{"formula": "FePtNi6", "sg": "Fm-3m", "xc": "EAM (force field)", "V/N [Å3/atom]": 11.1}
{"formula": "MnBiSbTe4", "case": "sheet, +3.6% equibiaxial in-plane strain", "xc": "GGA-PBE", "maximum site-projected spin moment [Bohr magnetons]": 4.123, "E_strained − E_unstrained [meV per atom]": 15.96, "average in-plane stress σ2D (+ tensile, − compressive) [N/m]": 3.002}
{"formula": "Pb2ZrTiO6", "sg": "Pmm2", "xc": "GGA-PBEsol", "remark": "doubtful", "direction-averaged hole mass mh (harmonic mean) [m₀]": 0.512}
{"formula": "MgHgTe2", "sg": "P3m1", "xc": "GGA-PBEsol", "V/N [Å3/atom]": 33.9}
{"formula": "ScCu2GaO4", "sg": "P312", "xc": "GGA-PBEsol", "lattice constant a [angstrom]": 5.357, "unit cell dimension c [angstrom]": 11.39, "theoretical density [g/cm^3]": 5.382, "average nearest-neighbor distance [angstrom]": 1.886}
{"formula": "B2 AgZn", "xc": "LDA+SOC", "mean density of states in a window of roughly ±0.2 eV centred on EF [states/eV per atom]": 0.242, "⟨vF⟩ [10⁵ m/s]": 14.08}
{"formula": "KYSTe", "sg": "R3m", "xc": "PET-OMat-S (machine-learned potential)", "V/N [Å3/atom]": 30.8}
{"formula": "β-CuCl", "xc": "GGA-PBE", "remark": "doubtful: it includes the strain energy of another functional's geometry", "energy relative to the rock-salt phase [meV per atom]": -180.0}
{"formula": "SnBeSe2", "sg": "R-3m", "xc": "MACE-MPA-0 (machine-learned potential)", "remark": "without LO-TO splitting", "highest-frequency Γ mode without LO–TO splitting [1/cm]": 244}
{"formula": "KBiF6", "sg": "P42/mcm", "case": "pressure: 8 GPa", "xc": "GGA-PBEsol", "lattice constant a [angstrom]": 5.199, "unit cell dimension c [angstrom]": 8.535, "theoretical density [g/cm^3]": 5.212, "average nearest-neighbor distance [angstrom]": 2.042, "shortest F–X distance (X in the first shell) [angstrom]": 1.987, "longest F bond length in the first coordination shell [angstrom]": 2.021}
{"formula": "TaSnS4", "case": "sheet, +2% equibiaxial in-plane strain", "xc": "r²SCAN", "mean density of states in a window of roughly ±0.2 eV centred on EF [states/eV per atom]": 0.400}
{"formula": "B2NAs", "sg": "P-4m2", "xc": "GFN1-xTB (tight binding)", "C33 [GPa]": 404.9, "C44 [GPa]": 185.2, "Voigt-Reuss-Hill Poisson ratio ν_VRH": 0.194, "empirically estimated Vickers hardness [GPa]": 25.38, "longitudinal wave velocity of the polycrystalline aggregate [km s⁻¹]": 9.609, "isotropic aggregate VS [km s⁻¹]": 5.918}
{"formula": "Zn4ZrP2As2", "sg": "P4/mmm", "case": "biaxial ε∥ = +1%, (001) plane", "xc": "GGA-PBEsol", "relative change in the (001) interplanar spacing [%]": -0.598}
{"formula": "WMoO6", "sg": "P4/n", "case": "+1% [100] uniaxial strain", "xc": "PET-OMat-S (machine-learned potential)", "V/N [Å3/atom]": 14.2}
{"formula": "CdSnO2", "sg": "P4/nmm", "xc": "DFT-LDA", "CBM effective mass [m₀]": 0.47}
{"formula": "Pt4Pb3Si3", "sg": "P-6m2", "xc": "vdW-DF-C09", "mean density of states in a window of roughly ±0.2 eV centred on EF [states/eV per atom]": 0.453}
{"formula": "WMo3Te8", "sg": "Imm2", "case": "-1% biaxial strain in the (010) plane", "xc": "DFT-LDA", "remark": "doubtful", "CBM effective mass [m₀]": 0.44}
{"formula": "CdNiSe2", "sg": "R3m", "case": "+1.6% biaxial strain in the (0001) plane", "xc": "GGA-PBE", "lattice constant a [angstrom]": 4.144, "unit cell dimension c [angstrom]": 19.78, "theoretical density [g/cm^3]": 5.573, "average nearest-neighbor distance [angstrom]": 2.449, "shortest Ni–X distance (X in the first shell) [angstrom]": 2.360, "longest Ni bond length in the first coordination shell [angstrom]": 2.434}
{"formula": "GaB2N2P", "sg": "P3m1", "xc": "r²SCAN", "remark": "without LO-TO splitting", "highest-frequency Γ mode without LO–TO splitting [1/cm]": 989}
{"formula": "Ti2Si3C5", "sg": "R3m", "xc": "GGA-PBE", "C13 [GPa]": 97.21, "C33 [GPa]": 351.9, "C44 [GPa]": 45.49, "Voigt-Reuss-Hill Poisson ratio ν_VRH": 0.301, "longitudinal wave velocity of the polycrystalline aggregate [km s⁻¹]": 9.307, "isotropic aggregate VS [km s⁻¹]": 4.963}
{"formula": "K4SbNbO6", "sg": "P3", "xc": "GGA-PBE", "remark": "doubtful", "direction-averaged hole mass mh (harmonic mean) [m₀]": 6.628}
{"formula": "4H-SiC", "case": "+2% [11-20] uniaxial strain", "experimental value": "unstrained SiC (3C, F-43m): smallest direct gap 6.0 eV (298 K)", "xc": "GW (G₀W₀@PBE)", "calculated lowest direct band-gap energy E_dir [eV]": 4.244}
{"formula": "PtAl2", "sg": "I4/mmm", "case": "biaxial ε∥ = -1%, (001) plane", "xc": "PET-OMat-S (machine-learned potential)", "E_strained − E_unstrained [meV per atom]": 2.506, "mean in-plane stress σ∥ (positive = tensile) [GPa]": -2.658}
{"formula": "WAl5", "sg": "P6322", "xc": "PET-MAD-S 1.6 (machine-learned potential)", "V/N [Å3/atom]": 15.1}